DFT results

At the DD-PBE0 on HSE06 geometries level, an oxygen divacancy in bixbyite Y2O3 (charge -1, spin 1/2, about C2 symmetry, nucleus: Y with 6 O at 2.24 to 2.38 Å, 3.95 Å from the atom with the most spin, mean of 2 alike) (remark: hardly checked against measurements for such a metal; the orbital term is left out, and may be large; the isotropic part lacks core polarization) shows a ⁸⁹Y isotropic hyperfine coupling constant of -3.40 MHz and an anisotropic ⁸⁹Y hyperfine parameter b (A∥ = a + 2b) of -1.11 MHz.